DFT results

[DFT-PBE] SnSi6C7 in R3m, No. 160, uniaxial [11-20] strain of +1.5%: c-axis lattice parameter = 54.55 angstrom, theoretical density = 3.862 g/cc, mean NN distance = 1.907 angstrom, minimum distance from C to its nearest neighbors = 1.851 angstrom, maximum first-shell bond length around carbon = 2.062 angstrom, average transverse strain = -0.229 %
[DFT (r2SCAN)] OsTiP in P-62m, No. 189, ε_biax = -1% in the (10-10) plane: c-axis lattice parameter = 3.671 angstrom, theoretical density = 10.87 g/cc, mean NN distance = 2.443 angstrom, minimum distance from Os to its nearest neighbors = 2.357 angstrom, maximum first-shell bond length around osmium = 2.931 angstrom, out-of-plane strain normal to (10-10) = 0.798 %; vs observed: unstrained OsTiP (ordered Fe2P type, P-62m): a = 6.285, c = 3.625 Å